HSE06 gives a (010) slab of BaAgSbSe3 (space group P2_1/m) (thickness t = 8.5 Å) an ionization potential of 4.79 eV.
mTASK predicts that a (100) slab of Li2ZrO3 (space group Cmmm) (thickness t = 6.3 Å) has an ionization potential of 4.05 eV.
TM predicts that a (101) slab of RbSrSb (space group P4/nmm) (thickness t = 9.3 Å) has an ionization potential of 2.77 eV.
SOGGA gives the (010) surface of CaBi2O4 (space group Fdd2) (14.9 Å film) an ionization potential of 4.62 eV.
rev-vdW-DF2 predicts that a 2D form of PtS2 (space group Pbca) (2 layers thick) has an ionization potential of 5.64 eV.
r²SCAN predicts that the (10-10) surface of Mg3N2 (space group P63/mmc) (12.0 Å film) has an ionization potential of 3.41 eV.
HSE06 gives a (100) slab of MgZn2S2Se (space group Imm2) (thickness t = 7.8 Å) an ionization potential of 6.63 eV.
r²SCAN predicts that the (11-20) surface of Li2S (space group P63/mmc) (7.8 Å film) has an ionization potential of 5.28 eV.
PBEsol gives a (001) film of CuBiO3 (about 13 Å thick (on the ordered crystal's own axes), with Sb for the outermost Bi) an ionization potential of 6.04 eV.
PBEsol gives a (11-20) slab of ScCuSe2 (space group P3m1) (thickness t = 7.8 Å) an ionization potential of 5.06 eV.
r2SCAN+rVV10 gives a (010) slab of Rb2NaMnO4 (space group P2_1/m) (thickness t = 5.9 Å) an ionization potential of 3.43 eV.
HSE06 gives a (11-20) slab of RbLiSnF6 (space group P312) (thickness t = 8.1 Å) an ionization potential of 8.23 eV.
r²SCAN predicts that a (11-20) slab of RaPbTeO6 (space group P312) (thickness t = 5.5 Å) has an ionization potential of 7.11 eV.
HSE06+D3 gives a sheet of Ga8Te3Se5 (space group Cm) (2 layers) (remark: doubtful) an ionization potential of 5.99 eV.
rVV10 gives a sheet of TaTe4I (space group P-1) (1 layer) an ionization potential of 5.23 eV.
r²SCAN gives the (001) surface of Ca2SiO4 (space group C2/c) (5.9 Å film) an ionization potential of 6.66 eV.
HSEsol predicts that a 2D form of FeGeOSe (space group Pca2_1) (1L) (remark: not the ground state) has an ionization potential of 5.21 eV.
HSE06 predicts that a (11-20) slab of PdNiF6 (space group R-3) (thickness t = 4.9 Å) has an ionization potential of 10.40 eV.
PBEsol predicts that a (010) slab of KAs2 (space group C2/m) (thickness t = 10.9 Å) has an ionization potential of 3.38 eV.
When SiO2 (amorphous) is measured, the ionisation energy is 9.4 eV. r²SCAN gives a (101) slab of alpha-cristobalite SiO2 (space group P4_12_12) (thickness t = 8.2 Å) an ionization potential of 8.98 eV.
PBEsol predicts that a (110) slab of Pb3Sn2S3Se2 (space group I4mm) (thickness t = 8.9 Å) has an ionization potential of 4.19 eV.
mBEEF predicts that a (10-10) slab of CsVI3 (space group P6_3/mmc) (thickness t = 20.7 Å) (remark: not the ground state) has an ionization potential of 4.21 eV.
PBEsol+U predicts that a (110) slab of K2NiF6 (space group Fm-3m) (thickness t = 8.6 Å) has an ionization potential of 8.34 eV.
LDA gives a (010) slab of AgBi2O3F (space group P2_1/m) (thickness t = 8.9 Å) an ionization potential of 5.31 eV.
AM05 predicts that the (11-20) surface of LaLuO3 (space group P3m1) (7.5 Å film) has an ionization potential of 3.90 eV.
r²SCAN gives a (11-20) slab of GeSi6C (space group R3m) (thickness t = 3.7 Å) an ionization potential of 5.16 eV.
r²SCAN gives the (110) surface of Rb3BAs2 (space group C2/c) (6.5 Å film) an ionization potential of 2.70 eV.
In experiments on KBr (Fm-3m), the ionisation energy is 8.37 eV (photoelectric threshold). r²SCAN predicts that the (001) surface of rock-salt KBr (space group Fm-3m) (16.4 Å film) has an ionization potential of 6.27 eV.
vdW-DF3-opt2 gives a (100) slab of Cd3Hg2Te5 (space group Imm2) (thickness t = 9.2 Å) an ionization potential of 5.27 eV.
When Bi2Te3 (R-3m) is measured, the ionisation energy is 5.3 eV (photoemission threshold). rVV10 gives a 2D form of Bi2Te3 (space group R3m) (1L) an ionization potential of 5.50 eV.
LDA gives a 2D form of Bi4Sb2SeTe8 (space group Cm) (2 layers thick) (remark: doubtful) an ionization potential of 5.18 eV.
HSE06 gives a (100) slab of CaMnOS (space group Cmc2_1) (thickness t = 5.6 Å) (remark: not the ground state) an ionization potential of 4.61 eV.